Crystal & Symmetry & Method & States at the Fermi level per eV per atom of its element (Zr 4d) & States at the Fermi level per eV per atom of its element (Zn 3d) & States at the Fermi level per eV per atom of its element (Sn 5s) & States at the Fermi level per eV per atom of its element (Sn 5p) \\
\hline
intermetallic Zr₆Zn₅Sn & Immm & r2SCAN meta-GGA & 1.17 & 0.012 & 0.016 & 0.24 \\